compound & symmetry & method & Ce(III) 5d level depth below E$_C$ (est.) [eV] \\
\hline
KGd$_3$O$_2$NI$_3$ & Fmmm & PBEsol, at the ground state's structure & 0.15 \\